Compound, Space group, Case, Method, Remark, Result
ZrSiO4, I41/amd, "Al on Si's site, charge 0, spin 1/2, about Cs symmetry, nucleus: Si with 4 O at 1.62 to 1.63 Å, 3.3 Å from the atom with the most spin", HSE06, "a lower, rearranged state exists; the isotropic part lacks core polarization", Fermi-contact hyperfine coupling a for silicon-29 1.49 MHz; anisotropic HF interaction constant b for ²⁹Si (defined by A∥ = a + 2b) -0.33 MHz
(111) face of germanium with one hydrogen atom bonded to each outermost atom, -, "recoil ejection of H from the surface, kick along the outward normal to the H atom, which has 1 H-Ge bond to the surface and is outermost, 1.25 nm² cell at 0 K, one trajectory after a recoil of 3.255 eV", r2SCAN molecular dynamics, -, ΔE_pot(t = 2.29 fs) 1.06 eV; ΔE_pot(t = 5.38 fs) 2.31 eV; ΔE_pot(t = 10.11 fs) 2.82 eV; ΔE_pot(t = 15.75 fs) 3.01 eV
amorphous ternary oxide containing indium and zinc in a mole ratio of 5 to 1, -, "In atom (bonded to 5 O; to 6 O without the defect; 2.98 Å from the defect) at interstitial H (charge -1; as a hydroxyl; nearest metals In at 2.6 Å, In at 3.0 Å, In at 3.0 Å, In at 3.3 Å and In at 3.3 Å)", r2SCAN, "such values missed their lab check, which had only other elements; a learned potential made the glass; the structure isn't a minimum in HSE06; it may ionize in a larger cell; metals trap two of the electrons, and in HSE06 such forms are almost never as stable as charge +1; includes a lasting rearrangement of the glass", ¹¹⁵In quadrupole coupling C_Q (eQV_zz/h) -311 MHz; quadrupolar asymmetry parameter ηQ 0.73
metathesis reaction SiH2ClCH2CH3 + Zn(C2H5)2 → SiH2(CH2CH3)2 + Zn(C2H5)Cl in the gas phase, -, -, r2SCAN-D4//ωB97X-D3(BJ), not checked against measurements, heat of reaction ΔH at 298 K -67.2 kJ mol⁻¹
amorphous ternary oxide containing indium and zinc in a mole ratio of 1 to 3, -, "Zn atom (bonded to 4 O at 1.93 to 1.98 Å), defect-free, quenched sample 6", HSE06 on r2SCAN geometries, such values missed their lab check; a learned potential made the glass, ⁶⁷Zn quadrupolar coupling constant C_Q 15.5 MHz
a single Y adatom on bare β-Si3N4(0001), -, -, PBEsol, "the same calculation in r2SCAN+rVV10 missed its lab check on metal adatoms; the adatom is metastable, as it's lower once it enters or rearranges the surface; the surface is metastable, as it has a lower form", "E_ads (vs. isolated atom, negative = bound) -7.523 eV"
gas-phase oxidative addition Ru(Me-amd)2(CO) + CH4 → RuH(Me-amd)2(CH3)(CO), -, "Me-amd: N,N'-dimethylacetamidinate", ωB97M-V//ωB97X-D3(BJ), this method missed its lab check on activation energies; one step's saddle wasn't found in DFT, "ΔHTS (298 K, singlet, step 2 of 2, vs. separated reactants) 117.9 kJ mol⁻¹"
amorphous ternary oxide containing indium and gallium in a mole ratio of 2 to 1, -, "O atom (bonded to 3 In and 1 Ga at 1.92 to 2.42 Å), defect-free, quenched sample 7", HSE06 on r2SCAN geometries, "such values missed their lab check; a learned potential made the glass; the sign means little, as η is near 1", electric quadrupole coupling constant C_Q of the O-17 nucleus 2.10 MHz